{"formula": "Al8C3Si3", "sg": "P-1, no. 2", "case": "neutral silicon vacancy (7-fold site), supercell size: 28 atoms", "xc": "PBEsol+D3", "average DOS within approximately ±0.4 eV of the Fermi level [states/eV per atom]": 0.265}
{"formula": "Heusler InAg2Li", "case": "tin on the lithium site, substitution level 1/8", "xc": "DFT (LDA)", "average DOS within approximately ±0.4 eV of the Fermi level [states/eV per atom]": 0.278}
{"formula": "ZrTi3N4", "sg": "Cmmm", "case": "neutral N vacancy (next to 4 Ti and 2 Zr), 32-atom cell", "xc": "DFT-PBE", "average DOS within approximately ±0.4 eV of the Fermi level [states/eV per atom]": 0.423}
{"formula": "Pd (palladium)", "sg": "I4/mmm, no. 139", "case": "neutral lattice vacancy, +1% biaxial strain in the (001) plane, 27-atom supercell", "xc": "DFT-r2SCAN", "remark": "doubtful", "average DOS within approximately ±0.4 eV of the Fermi level [states/eV per atom]": 1.522}
{"formula": "BiNa", "sg": "P4/mmm, no. 123", "case": "neutral sodium on the bismuth site, supercell size: 32 atoms", "xc": "r2SCAN+D3(BJ)", "average DOS within approximately ±0.4 eV of the Fermi level [states/eV per atom]": 0.342}
{"formula": "Sc3NSe3", "sg": "P-62m, no. 189", "xc": "PBE+D3(BJ)", "average DOS within approximately ±0.4 eV of the Fermi level [states/eV per atom]": 0.098}
{"formula": "Sn2Hf3Ca3C2", "sg": "P-4m2, no. 115", "xc": "optB88-vdW", "remark": "doubtful: the average over energy may be far from the value at the Fermi level itself, and can even change the other way", "average DOS within approximately ±0.4 eV of the Fermi level [states/eV per atom]": 0.479}
{"formula": "TaV4Mo", "sg": "F-43m", "case": "neutral B interstitial, 24-atom cell", "xc": "DFT-PBEsol", "average DOS within approximately ±0.4 eV of the Fermi level [states/eV per atom]": 0.723}
{"formula": "rutile VO2", "sg": "P42/mnm", "case": "Cr substituting for V, 12.5% Cr", "xc": "vdW-DF-cx", "average DOS within approximately ±0.4 eV of the Fermi level [states/eV per atom]": 0.507, "spin polarization near the Fermi level [%]": 79.90, "total spin moment per cell [μ_B]": 8.941, "highest spin moment of any atom [μ_B]": 2.443}
{"formula": "fluorite-type titanium hydride", "xc": "DFT-PBEsol", "average DOS within approximately ±0.4 eV of the Fermi level [states/eV per atom]": 0.468}
{"formula": "Bi2Pt3S2", "sg": "I213, no. 199", "xc": "DFT-r2SCAN", "average DOS within approximately ±0.4 eV of the Fermi level [states/eV per atom]": 0.228}
{"formula": "Ti2CN", "sg": "R-3m, no. 166", "case": "molybdenum on the titanium site, 12.5% Mo doping", "xc": "DFT-PBEsol", "average DOS within approximately ±0.4 eV of the Fermi level [states/eV per atom]": 0.327}